triclinic Hf7WO16 [No. 1]
functional: r2SCAN
rigidity modulus: 119 GPa
Young's modulus E: 305 GPa